Compound  Space group  Case  Method  Volume [Å³ per atom]
In3Ga2As2Sb3  R3m  -  SevenNet-0 (machine-learned potential)  31.1
AgHg2InS4  I-42m  +1% uniaxial strain along [001]  r2SCANh  25.2